Simulation summary

amorphous multicomponent oxide with In, Ga and Zn cations in a mole ratio of 1:1:2, Ga atom (bonded to 4 O at 1.80 to 1.91 Å), quenched structure 7, no defects | HSE06 on r2SCAN geometries (remark: such values missed their lab check; a learned potential made the glass; the sign means little, as η is near 1) | ⁷¹Ga NMR quadrupolar coupling parameter C_Q: -19.6 MHz
amorphous multicomponent oxide with In, Ga and Zn cations in a mole ratio of 1:2:1, Ga atom (bonded to 4 O and 1 H; to 4 O without the defect; 2.20 Å from the defect) at an O vacancy with one H 3.5 Å away (charge -1; as H on metal; the missing O was bonded to 1 In and 2 Ga; the metals nearest to the vacant site are In at 1.5 Å, Ga at 1.7 Å, In at 2.6 Å, Ga at 2.9 Å and Ga at 3.2 Å) | LAK on r2SCAN geometries (remark: such values missed their lab check; a learned potential made the glass; metals trap two of the electrons, and in HSE06 such forms are almost never as stable as charge +1) | ⁷¹Ga NMR quadrupolar coupling parameter C_Q: 27.9 MHz
a-Ga-Zn-O (cation ratio Ga:Zn = 5:1), Ga atom (with a share of the trapped electrons; neighbours O at 1.88, 1.92 and 1.95 Å; nearest metal Ga at 2.49 Å; 4.66 Å from the defect) at interstitial H (charge -1; as a hydroxyl; nearest metals Ga at 2.4 Å, Ga at 2.5 Å, Ga at 2.6 Å, Ga at 2.6 Å and Ga at 2.9 Å) | HSE06 on r2SCAN geometries (remark: such values missed their lab check; a learned potential made the glass; metals trap two of the electrons; includes a lasting rearrangement of the glass; the sign means little, as η is near 1) | ⁷¹Ga NMR quadrupolar coupling parameter C_Q: 16.0 MHz | EFG asymmetry parameter η: 0.95
amorphous In-Ga oxide (In:Ga = 1:1), Ga atom (neighbours O at 1.83, 1.85 and 1.86 Å; H at 1.64 Å; nearest metal In at 3.17 Å; 1.64 Å from the defect) at an O vacancy holding one H (charge -1; as H on metal; the missing O was bonded to 1 In and 2 Ga; nearest metals Ga at 1.7 Å, In at 2.0 Å, Ga at 3.0 Å, Ga at 3.5 Å and Ga at 3.5 Å) | HSE06 on r2SCAN geometries (remark: such values missed their lab check; a learned potential made the glass; it may ionize in a larger cell; metals trap two of the electrons, and in HSE06 such forms are almost never as stable as charge +1; includes a lasting rearrangement of the glass) | ⁷¹Ga NMR quadrupolar coupling parameter C_Q: 14.4 MHz | EFG asymmetry parameter η: 0.49
Ga2O3 with an amorphous structure, Ga atom (bonded to 4 O; to 5 O without the defect; 2.05 Å from the defect) at an O vacancy (charge 0; the missing O was bonded to 3 Ga; nearest metals Ga at 2.1 Å, Ga at 2.1 Å, Ga at 2.3 Å, Ga at 3.0 Å and Ga at 3.2 Å) | r²SCAN (remark: such values missed their lab check; a learned potential made the glass) | ⁷¹Ga NMR quadrupolar coupling parameter C_Q: -14.9 MHz | EFG asymmetry parameter η: 0.87
amorphous multicomponent oxide with In, Ga and Zn cations in a mole ratio of 2:3:1, Ga atom (bonded to 5 O; to 6 O without the defect; 3.97 Å from the defect) at an O vacancy (charge +2; the missing O was bonded to 3 In and 1 Ga; nearest metals In at 2.4 Å, In at 2.4 Å, In at 2.5 Å, Ga at 2.6 Å and Ga at 2.6 Å) | LAK on r2SCAN geometries (remark: such values missed their lab check; a learned potential made the glass; includes a lasting rearrangement of the glass) | ⁷¹Ga NMR quadrupolar coupling parameter C_Q: 13.5 MHz
a-Ga-Zn-O (cation ratio Ga:Zn = 2:1), Ga atom (bonded to 4 O; 3.16 Å from the defect) at interstitial H (charge -1; as H on metal; nearest metals Zn at 1.7 Å, Ga at 1.7 Å, Ga at 3.2 Å, Ga at 3.3 Å and Ga at 3.4 Å) | HSE06 on r2SCAN geometries (remark: such values missed their lab check; a learned potential made the glass; usually not the lowest form at this charge; includes a lasting rearrangement of the glass) | ⁷¹Ga NMR quadrupolar coupling parameter C_Q: -12.0 MHz
a-In-Ga-O (cation ratio In:Ga = 1:2), Ga atom (bonded to 4 O; 3.14 Å from the defect) at interstitial H (charge -1; as H on metal; nearest metals Ga at 1.6 Å, Ga at 1.8 Å, Ga at 2.9 Å, Ga at 3.1 Å and In at 3.2 Å) | r²SCAN (remark: such values missed their lab check; a learned potential made the glass; usually not the lowest form at this charge; includes a lasting rearrangement of the glass) | ⁷¹Ga NMR quadrupolar coupling parameter C_Q: 11.2 MHz | EFG asymmetry parameter η: 0.83